BN in P-6m2, sheet, 2 layers by LDA (remark: doubtful) => E_vac − E_CBM 1.81 eV; vs lab value: BN (cubic, F-43m): electron affinity -0.3 eV
MgO (magnesia), thin (001)-oriented layer, around 8 Å in thickness by LDA => E_vac − E_CBM 1.80 eV
Cs2I6Pd (100) surface in I4/mmm, 4.6 Å slab by PBE => E_vac − E_CBM 4.78 eV
GaInNSb (11-20) surface in P3m1, 7.8 Å slab by vdW-DF-C09 => E_vac − E_CBM 4.29 eV
HgCd2S2Se in P3m1, (11-20) surface, 8.4 Å film by PBEsol => E_vac − E_CBM 4.51 eV
Ga3InSe4 in Cm, two-dimensional (2D) nanosheet, 1L by HSE06@PBE (remark: doubtful) => E_vac − E_CBM 3.64 eV
MgZnBr4 in P2/m, sheet, 2 layers by PBE+D3 => E_vac − E_CBM 3.66 eV
YCuTe2 in P3m1, (11-20) surface, 6.4 Å film by PBEsol => E_vac − E_CBM 4.03 eV